Simulation summary

AlZnPdRh (space group P4mm, no. 99), at 12 GPa by LDA => density of states within about 0.2 eV of the Fermi level 0.269 states/eV per atom, mean Fermi velocity 6.420 10⁵ m/s
Sc3Sn (space group P63/mmc), on the lattice of Ti3Sn by GGA-PBEsol => density of states within about 0.2 eV of the Fermi level 1.535 states/eV per atom
hcp gold, +1% uniaxial strain along [11-20], other dimensions held by r2SCAN+D3(BJ) => density of states within about 0.2 eV of the Fermi level 0.278 states/eV per atom, mean Fermi velocity 13.96 10⁵ m/s
titanium monoxide (space group P-62m, no. 189), +1.5% biaxial strain in the (0001) plane by GGA-PBEsol => density of states within about 0.2 eV of the Fermi level 0.148 states/eV per atom, energy relative to the unstrained cell 6.440 meV/atom, mean in-plane stress, positive in tension 6.701 GPa
CdY3C (space group Pm-3m) by GGA-PBEsol (remark: doubtful: the average over energy may be far from the value at the Fermi level itself, and can even change the other way) => density of states within about 0.2 eV of the Fermi level 1.376 states/eV per atom
L12 Rh3Zr, +2.4% biaxial strain in the (111) plane by r²SCAN => density of states within about 0.2 eV of the Fermi level 0.857 states/eV per atom, mean Fermi velocity 4.475 10⁵ m/s, energy relative to the unstrained cell 24.35 meV/atom, mean in-plane stress, positive in tension 10.06 GPa
GaMoNbSc (space group P4mm, no. 99), +1% biaxial strain in the (110) plane by GGA-PBEsol => density of states within about 0.2 eV of the Fermi level 0.687 states/eV per atom, mean Fermi velocity 3.151 10⁵ m/s, energy relative to the unstrained cell 2.189 meV/atom, mean in-plane stress, positive in tension 1.994 GPa
Ti2Hf2O (space group P4/mmm, no. 123), +1% uniaxial strain along [110] by r²SCAN => density of states within about 0.2 eV of the Fermi level 0.706 states/eV per atom, energy relative to the unstrained cell 1.063 meV/atom, uniaxial stress, positive in tension 2.233 GPa
A15 PtV3, -1.5% uniaxial strain along [110] by TM => density of states within about 0.2 eV of the Fermi level 1.411 states/eV per atom
ScIrCu6 (space group Fm-3m) by vdW-DF-C09 => density of states within about 0.2 eV of the Fermi level 0.480 states/eV per atom
Ba3Mn2O5 (space group Immm) by r2SCAN+rVV10 (remark: not the ground state) => density of states within about 0.2 eV of the Fermi level 0.136 states/eV per atom, spin polarisation near the Fermi level 21.21 %, largest spin moment on one atom 3.179 μB
InNi2Mg (space group P6_3/mmc, no. 194) by HSE12 => density of states within about 0.2 eV of the Fermi level 0.437 states/eV per atom
Al2InNiAu2Ti3 (space group Amm2, no. 38), on the lattice of Ti3Ir2NiInAl2 by LDA => density of states within about 0.2 eV of the Fermi level 0.794 states/eV per atom
Ni2PdIrSi2 (space group P4mm, no. 99) by LDA => density of states within about 0.2 eV of the Fermi level 0.345 states/eV per atom
Ni3Ti (space group Pm-3m, no. 221), on the lattice of TiRh3 by r2SCAN+rVV10 => density of states within about 0.2 eV of the Fermi level 0.713 states/eV per atom, mean Fermi velocity 1.438 10⁵ m/s, largest spin moment on one atom 0.000 μB
InY2S (space group R-3m, no. 166), on the lattice of Sc2InS by r²SCAN => density of states within about 0.2 eV of the Fermi level 0.430 states/eV per atom, Drude plasma energy (mean over directions) 4.217 eV, Drude plasma energy (in the basal plane) 4.381 eV, Drude plasma energy (along c) 3.869 eV, resistivity times mean free path, ρλ (mean over directions) 16.60 10⁻¹⁶ Ω m², resistivity times mean free path, ρλ (in the basal plane) 15.90 10⁻¹⁶ Ω m²